DFT results

formula; system; functional; remark; result
clean Si(001)-(2×1) apart from the reaction site; "reaction SiH2* → SiH* + H* (decomposition of an adsorbed fragment; the group's H moves to a surface Si atom that is two bonds from its site) bridging the two atoms of one dimer (Ge and Ge), lateral cell area of 2.36 nm²"; r2SCAN+rVV10; the path was followed in a higher electronic state; ΔZPE of reaction -0.02 eV
mono-H-terminated Si(100)-(2×1) (one H bonded to each dimer atom); "etch step (*Ge)2(*SiH)SiH + H2O2(g) → (*Ge)2SiH(OH) + *SiH(OH) (H2O2 breaking the Si-Si dimer bond; Ge in place of two of the site's Si neighbours), A = 1.18 nm² per surface cell"; r2SCAN+rVV10; other bonds change too; change in zero-point energy from the separated reactants to the product 0.05 eV